First-principles data

We ran r²SCAN on a Ta substitutional on vanadium (next to 4 Cr and 4 V) in V₃Cr [#225] (1/24 substitution) and found that its cell length a is 5.902 Å, its mean dopant–neighbour distance over the 8 closest atoms is 2.616 Å and its volume change per atom is 1.302 %.

When Ga₄Te₃S [#156] is calculated with PET-OMat-S+D3(BJ) (machine-learned potential), the elastic stiffness c44 is 9.19 GPa.

We ran PET-MAD-S 1.6 (machine-learned potential) on a (11-20) slab of beta-sodium disulfide (4.5 Å thin film) and found that its γ_surf is 0.44 J/m².

When an Ag substitutional on Cu in orthorhombic lanthanum cuprate (1/4 substitution) is calculated with PET-OMat-S (machine-learned potential), the substitution energy is 1.58 eV.

We ran PBE+D3(BJ) on LiH₄N₃C₃O₄ [#2] and found that its heat of formation is -0.93 eV per atom.

When CsNaF₂ [#166] is calculated with PET-MAD-S 1.6+D3(BJ) (machine-learned potential), the Hill shear modulus is 14.17 GPa, the E_VRH is 37.53 GPa, the elastic stiffness c11 is 49.49 GPa, the elastic stiffness c12 is 29.79 GPa, the elastic stiffness c13 is 24.99 GPa and the elastic stiffness c33 is 61.40 GPa.

We ran GGA-PBE on a neutral Si-site vacancy in SnSiO₄ [#4] (24 atoms per supercell, pure elements as reference) and found that its E_form is 14.65 eV.

We ran GGA-PBE on NiCuAl2 [P4/mmm] and found that its DOS within ~0.4 eV of E_F is 0.240 states/eV per atom.

When Ti₂N₂S [#36] is calculated with r²SCAN, the conduction-band effective mass is 0.95 m0.

We ran RPBE on a (11-20) slab of O3-NaScO₂ (7.9 Å thin film) and found that its ionization potential is 3.95 eV.

When PbSnO₂ [#99] is calculated with HSE06@PBE, the theoretical band-gap energy is 1.23 eV.

When diamond cubic silicon is calculated with HSE06@PBE, the theoretical widest DOS gap near the Fermi level E_F is 1.172 eV and the theoretical gap between the highest occupied and lowest unoccupied levels is 1.172 eV. Measurements on Si (Fd-3m) find a band gap of 1.12 eV (298 K, undoped).

We ran PET-OMAD-S (machine-learned potential) on a (110) slab of indium monotelluride [#12] (8.3 Å thin film) and found that its γ_surf is 0.19 J/m².

We ran GGA-PBE on the (010) surface of FeAsS [P21/c] (5.6 Å film) (remark: doubtful: it includes the strain energy of another functional's geometry) and found that its γ_surf is 1.14 J/m².

When Al₅In₃O₁₂ [#1] is calculated with GGA-PBEsol (remark: doubtful: it includes the strain energy of another functional's geometry), the heat of formation is -2.48 eV per atom.

When a N substitutional on O (3-fold site) in Cs₂PbO₃ [#63] (5.56% N doping) is calculated with GGA-PBEsol, the net μ_spin per cell is 1 Bohr magnetons and the maximum local spin moment is 0.596 Bohr magnetons.